Simulation summary

Q: What does ωB97M-V/SMD//B3LYP-D4 give for the reaction in water from reactants SiF(NHSiH3)3 and H3PO4 to products SiH3(NH2) and SiF(NHSiH3)2(OP(O)(OH)2) (undissociated molecules at 1 mol/L in pure water, no explicit solvent) (remark: checked against only a few measurements)?
A: The Gibbs energy of reaction at 25 °C is -28.6 kJ/mol and the electronic energy of reaction is -34.6 kJ/mol.

Task: estimate the ωB97M-V/C-PCM//B3LYP-D4 result for the formation of SiF3(NH2) and SiH3(OH) from SiF3(OSiH3) and NH3 in aqueous solution (undissociated molecules at 1 mol/L in pure water, no explicit solvent) (remark: checked against only a few measurements).
Answer: Gibbs energy of reaction at 25 °C 39.7 kJ/mol